DFT results

At the r2SCAN level, La3Co7Al2 (R-3m, No. 166) shows an enthalpy of formation of -0.08 eV/atom.
According to HSE06, Na2MnInCl6 (R3, No. 146) has a theoretical VBM–CBM gap of 0.39 eV.
At the r2SCAN level, Ti4NiRu (P4/mmm, No. 123) shows an ωp of 4.05 eV, an rms Fermi velocity ⟨v_F²⟩^(1/2) of 3.50 ×10⁵ m/s, a ρ0λ product of 11.1 ×10⁻¹⁶ Ω m², a minimum plasma frequency of 2.94 eV, a maximum plasma frequency of 4.50 eV and a best-axis ρλ of 9.13 ×10⁻¹⁶ Ω m².
According to r2SCAN+rVV10, TlAgSbBr6 (P-31c) has a reflectance at a wavelength of 450 nm of 20 %, a reflectance at a wavelength of 550 nm of 18 %, a reflectance at a wavelength of 633 nm of 15 % and a reflectance at a wavelength of 650 nm of 15 %.
At the r2SCAN level, BiScGeO5 (C2/c, No. 15) shows a hydrostatic pressure coefficient of the energy gap of 21.9 meV/GPa, a theoretical bandgap volume deformation potential αV of -2.33 eV, a theoretical slope of the minimum direct gap vs. ln(V/V0) of -2.64 eV and a bulk modulus (K) of 107 GPa.
According to r2SCAN, LaAg3Ga (Cm, No. 8) has a C11 of 105 GPa, a C12 of 71.1 GPa, a C13 of 69.2 GPa, a C22 of 111 GPa, a C23 of 64.1 GPa and a C33 of 76.0 GPa.
According to r2SCAN+rVV10, Tl3BiPu2Te6 (C2/m, No. 12) has an effective mass of electrons at an angle of 2° to the crystallographic a axis of 5.0 m₀, an effective mass of electrons at an angle of 2° to the normal of the ab plane of 24 m₀ and an electron effective mass along b of 28 m₀.
According to r2SCAN, Mn12N5 (P-31m, No. 162) has a C11 of 199 GPa, a C12 of 46.4 GPa, a C13 of 45.6 GPa, a C33 of 191 GPa, a C44 of 84.0 GPa and a C15 of -1.6 GPa.
According to HSE06, TlTmGeCl6 (P312, No. 149) (remark: 4f levels left out) has a theoretical minimum direct band gap of 4.79 eV, a bandgap calculated with spin–orbit coupling (SOC) of 4.40 eV and a theoretical Eg^dir (with SOC) of 4.63 eV.
At the r2SCAN level, FeRhPt4 (P-1) shows a magnitude of ms(Fe) with SOC of 3.49 μB, a magnitude of ms(Rh) with SOC of 0.97 μB, a magnitude of ms(Pt) with SOC of 0.41 μB and a total spin mag. moment incl. SO coupling of 5.91 μB per formula unit.
At the r2SCAN level, Ca2CrN3 (P-1, No. 2) shows an occupation n_3d per Cr atom of 4.4, an occupied Cr 3d band center relative to the valence band maximum of -3.73 eV, an occupation n_2p per N atom of 4.3 and an occupied N 2p band center relative to the valence band maximum of -3.25 eV.
According to r2SCAN, Lu2Au (Pnma, No. 62) has a DOS(EF) of 0.53 per eV per atom.
At the r2SCAN level, NiAu2Sn2 (I41/amd) shows an orbital-resolved DOS at EF for Ni 3d (eV⁻¹ per Ni atom) of 0.46, an orbital-resolved DOS at EF for Au 5d (eV⁻¹ per Au atom) of 0.097, an orbital-resolved DOS at EF for Sn 5s (eV⁻¹ per Sn atom) of 0.12 and an orbital-resolved DOS at EF for Sn 5p (eV⁻¹ per Sn atom) of 0.42.
According to HSE06, KNa2NpF6 (R3) has a theoretical VBM–CBM gap of 3.11 eV.
According to r2SCAN, ZrNi4Al3 (R-3m) has a real part of the dielectric constant at a wavelength of 633 nm of -2.5 and an imaginary part of the dielectric constant at a wavelength of 633 nm of 14.
According to HSE06, Rb2NaIrH6 (Fm-3m, No. 225) has a theoretical VBM–CBM gap of 3.56 eV.
According to r2SCAN+U, CaScMo2O8 (I-4, No. 82) has a mass per unit volume of 4.74 g cm⁻³.
According to HSE06, C14H14CuN4O8 (P-1) has a theoretical VBM–CBM gap of 4.08 eV.
At the r2SCAN+U level, Cs2Mg3VF12 (C2/m, No. 12) shows a DOS effective mass md* of the conduction band of 22 m₀, a conduction-band effective DOS at 300 K of 2.6e+21 cm⁻³, a spacing of the two lowest conduction bands in the spin channel of the CBM of 0.00 eV, a separation between Ec↑ and Ec↓ of 0.74 eV, a mdh* of 22 m₀ and a 300 K effective density of valence-band states NV of 2.6e+21 cm⁻³.
At the r2SCAN level, Ce4AuN4Br3 (Amm2) shows an E_hull of 55 meV/atom, a cohesive energy of 5.27 eV/atom, a mass per unit volume of 7.21 g cm⁻³ and a formation energy E_f calculated with spin–orbit coupling (SOC) of -1.727 eV/atom.
According to r2SCAN, La2MgRh4Sb3 (P-4m2, No. 115) has an orbital-resolved DOS at EF for La 5d (eV⁻¹ per La atom) of 0.60, an orbital-resolved DOS at EF for La 4f (eV⁻¹ per La atom) of 0.076, an orbital-resolved DOS at EF for Rh 4d (eV⁻¹ per Rh atom) of 0.65, an orbital-resolved DOS at EF for Sb 5s (eV⁻¹ per Sb atom) of 0.016 and an orbital-resolved DOS at EF for Sb 5p (eV⁻¹ per Sb atom) of 0.31.
At the r2SCAN level, neodymium oxytungstate (Nd2WO6) (P2_12_12_1, No. 19) shows an average partial charge on neodymium by Bader partitioning of 2.27 e, an average partial charge on tungsten by Bader partitioning of 3.13 e and an average partial charge on oxygen by Bader partitioning of -1.28 e.
At the r2SCAN+rVV10 level, C11H12F3NO2 (P2_1, No. 4) shows an occupation n_2p per N atom of 2.5, an occupied N 2p band center relative to the valence band maximum of -6.79 eV, an occupation n_2p per F atom of 5.2 and an occupied F 2p band center relative to the valence band maximum of -5.84 eV.
At the r2SCAN+rVV10 level, SbTeSe3 (P2_1/m, No. 11) shows a mass per unit volume of 5.42 g cm⁻³.
According to r2SCAN+U, Cs2MnNpO6 (I4/mmm, No. 139) has a magnitude of ms(Mn) with SOC of 3.22 μB.
At the r2SCAN+rVV10 shifted to the HSE06 gap level, C7H9AuN4S2 (P-1, No. 2) shows a threshold energy for direct absorption of 1 per micrometer of 3.85 eV, a theoretical onset energy in excess of the band gap Eg of 0.33 eV, a threshold energy for direct absorption of 10 per micrometer of 3.99 eV, an α at 589 nm (direct transitions only) of 0.00 per μm and a theoretical maximum power conversion efficiency of a 0.5 μm thick solar cell from direct absorption of 0.2 %.
According to r2SCAN, LaAg2Au2 (C2/m) has a DOS(EF) (with SOC) of 0.38 per eV per atom.
According to r2SCAN, Sr2Ru2GeSi (P4mm) has an electric field gradient Vzz at Ru of 8.59 ×10²¹ V/m², an asymmetry parameter η of the Ru EFG tensor of 0.16, a size of the Ru NMR quadrupolar coupling CQ of 95.5 MHz, a highest ν_NQR(Ru) of 28.5 MHz, an electric field gradient Vzz at Ge of 1.97 ×10²¹ V/m² and an asymmetry parameter η of the Ge EFG tensor of 0.00.
According to r2SCAN, BaZnGa2Si (Imm2, No. 44) has a distance between the nearest gallium and silicon atoms of 2.53 Å, a distance between the nearest zinc and silicon atoms of 2.63 Å and a distance between the nearest barium and gallium atoms of 3.45 Å.
According to r2SCAN, Ca2In5Sn (Pbam, No. 55) has a hyperbolic spectral bandwidth Δ(ħω) of 0.00 eV and an average interband ε₂ between 800 and 2500 nm of 48.
At the r2SCAN shifted to the HSE06 gap level, SrYb(OH)2Cl2 (P3m1, No. 156) shows a theoretical onset energy in excess of the band gap Eg of 0.19 eV, a threshold energy for direct absorption of 10 per micrometer of 3.47 eV, an α at 589 nm (direct transitions only) of 0.00 per μm and a theoretical maximum power conversion efficiency of a 0.5 μm thick solar cell from direct absorption of 12.1 %.
According to r2SCAN+rVV10, Nb3SeBr4Cl3 (P3m1, No. 156) has an occupation n_4d per Nb atom of 4.0, an occupied Nb 4d band center relative to the valence band maximum of -2.60 eV, an occupation n_4p per Se atom of 4.2, an occupied Se 4p band center relative to the valence band maximum of -2.68 eV, an occupation n_4p per Br atom of 5.3 and an occupied Br 4p band center relative to the valence band maximum of -3.21 eV.